crystal  system  method  remark  average length of the stretching bonds [angstrom]
low-cristobalite SiO2(101) (single-silanol coverage: 4.9 nm⁻²)  band of the symmetric Si-Cl stretch of Cl bonded to Si (one mode per cell) at the reacting site after the step O-SiMe3* + Si2Cl6 → O-Si(SiCl3)Cl2* + SiMe3Cl (earlier: SiMe3(NMe2) binds at O-H and loses NMe2 as HNMe2; SiCl3 = trichlorosilyl), 1.6 nm² supercell  DFT (PBEsol)  the product may have lower forms  2.054